{"compound": "MgScAu2", "space_group": "Fm-3m", "system": "(110) face, thickness t = 11.7 Å", "method": "hybrid DFT (HSE06)", "remark": "doubtful: it includes the strain energy of another functional's geometry", "surface energy γ [J m⁻²]": 1.11}
{"compound": "Fe4Co4Ni5", "space_group": "I4/m", "system": "(100) face, thickness t = 13.4 Å", "method": "PET-OMat-S (machine-learned potential)", "surface energy γ [J m⁻²]": 2.58}
{"compound": "Eu2CN2Cl2", "space_group": "C2/m", "system": "(100) surface, 9.4 Å film", "method": "LDA+U", "remark": "doubtful: it includes the strain energy of another functional's geometry", "surface energy γ [J m⁻²]": 0.88}
{"compound": "Cu2SiTe3", "space_group": "Cc", "system": "(010) face, thickness t = 18.7 Å", "method": "DFT (LDA)", "remark": "doubtful: it includes the strain energy of another functional's geometry", "surface energy γ [J m⁻²]": 0.51}
{"compound": "LiCdPSe4", "space_group": "I-4", "system": "(100) face, thickness t = 12.4 Å", "method": "DFT-PBEsol", "surface energy γ [J m⁻²]": 0.24}
{"compound": "ScAlO3", "space_group": "P2_1/m", "system": "(010) face, thickness t = 11.3 Å", "method": "r2SCAN+rVV10", "surface energy γ [J m⁻²]": 1.82}
{"compound": "TiTaMo4", "space_group": "Cmmm", "system": "(010) face, thickness t = 14.3 Å", "method": "EAM (force field)", "surface energy γ [J m⁻²]": 2.46}
{"compound": "MnCo4Ni4", "space_group": "I4/mmm", "system": "(100) face, thickness t = 14.8 Å", "method": "MEAM (force field)", "surface energy γ [J m⁻²]": 1.94}
{"compound": "RbLiPbCl6", "space_group": "P312", "system": "(11-20) face, thickness t = 6.6 Å", "method": "DFT-PBEsol", "surface energy γ [J m⁻²]": 0.08}
{"compound": "In3AlAs2Sb2", "space_group": "P3m1", "system": "(11-20) face, thickness t = 6.6 Å", "method": "DFT (r2SCAN)", "surface energy γ [J m⁻²]": 0.42}
{"compound": "LaBi2Sb2", "space_group": "Cmcm", "system": "(001) face, thickness t = 9.5 Å", "method": "DFT-PBEsol", "surface energy γ [J m⁻²]": 0.52}
{"compound": "Ra2GeO4", "space_group": "I4/mmm", "system": "(001) face, thickness t = 20.0 Å", "method": "DFT (r2SCAN)", "surface energy γ [J m⁻²]": 0.27}